{"compound": "Y5HfSb6", "space_group": "C2/m", "method": "r²SCAN+rVV10", "lightness in the CIE L*a*b* color space": 71, "CIELAB a* (+ red, − green)": -1, "CIELAB b*": 2, "C* (CIELAB color)": 2}
{"compound": "V2Rh3Ir3", "space_group": "Amm2", "method": "DFT (r2SCAN)", "lightness in the CIE L*a*b* color space": 87, "CIELAB a* (+ red, − green)": -1, "CIELAB b*": -1, "C* (CIELAB color)": 2}
{"compound": "La3Ag2Al", "space_group": "P4/mmm", "method": "DFT (r2SCAN)", "lightness in the CIE L*a*b* color space": 79, "CIELAB a* (+ red, − green)": 1, "CIELAB b*": 3, "C* (CIELAB color)": 4}
{"compound": "La2Mg4IrCu", "space_group": "Amm2", "method": "DFT (r2SCAN)", "lightness in the CIE L*a*b* color space": 81, "CIELAB a* (+ red, − green)": 1, "CIELAB b*": 2, "C* (CIELAB color)": 2}
{"compound": "Sc2Pd2Al3", "space_group": "C2/m", "method": "DFT (r2SCAN)", "lightness in the CIE L*a*b* color space": 77, "CIELAB a* (+ red, − green)": 3, "CIELAB b*": 4, "C* (CIELAB color)": 5}
{"compound": "Ba2Ag5Ga4", "space_group": "C2/m", "method": "DFT (r2SCAN)", "lightness in the CIE L*a*b* color space": 81, "CIELAB a* (+ red, − green)": -4, "CIELAB b*": 2, "C* (CIELAB color)": 4}
{"compound": "Hf7Co2Bi2", "space_group": "Imm2", "method": "DFT (r2SCAN)", "lightness in the CIE L*a*b* color space": 75, "CIELAB a* (+ red, − green)": 1, "CIELAB b*": -1, "C* (CIELAB color)": 2}
{"compound": "HfPtIn", "space_group": "P-62c", "method": "DFT (r2SCAN)", "lightness in the CIE L*a*b* color space": 79, "CIELAB a* (+ red, − green)": -3, "CIELAB b*": 4, "C* (CIELAB color)": 5}
{"compound": "Tm4Ni13C4", "space_group": "Cmmm", "method": "DFT (r2SCAN)", "lightness in the CIE L*a*b* color space": 77, "CIELAB a* (+ red, − green)": 1, "CIELAB b*": 4, "C* (CIELAB color)": 4}
{"compound": "Sr2CuAu4Ga3", "space_group": "P-4m2", "method": "DFT (r2SCAN)", "lightness in the CIE L*a*b* color space": 86, "CIELAB a* (+ red, − green)": -1, "CIELAB b*": 4, "C* (CIELAB color)": 4}
{"compound": "SrPd4In8", "space_group": "I4/mmm", "method": "DFT (r2SCAN)", "lightness in the CIE L*a*b* color space": 84, "CIELAB a* (+ red, − green)": -1, "CIELAB b*": 5, "C* (CIELAB color)": 5}
{"compound": "La3Pt2Si3", "space_group": "Cmcm", "method": "DFT (r2SCAN)", "lightness in the CIE L*a*b* color space": 71, "CIELAB a* (+ red, − green)": 3, "CIELAB b*": 3, "C* (CIELAB color)": 4}
{"compound": "Pt2AuZn", "space_group": "R-3m", "method": "DFT (r2SCAN)", "lightness in the CIE L*a*b* color space": 82, "CIELAB a* (+ red, − green)": 2, "CIELAB b*": 11, "C* (CIELAB color)": 11}
{"compound": "YAgAu2", "space_group": "Pmmn", "method": "DFT (r2SCAN)", "lightness in the CIE L*a*b* color space": 84, "CIELAB a* (+ red, − green)": 0.00, "CIELAB b*": 10, "C* (CIELAB color)": 10}
{"compound": "InBi", "space_group": "P6_3/m", "method": "r²SCAN+rVV10", "lightness in the CIE L*a*b* color space": 90, "CIELAB a* (+ red, − green)": -1, "CIELAB b*": 0.00, "C* (CIELAB color)": 1}
{"compound": "ZrCo2RuB", "space_group": "P4/mmm", "method": "DFT (r2SCAN)", "lightness in the CIE L*a*b* color space": 78, "CIELAB a* (+ red, − green)": -1, "CIELAB b*": -1, "C* (CIELAB color)": 2}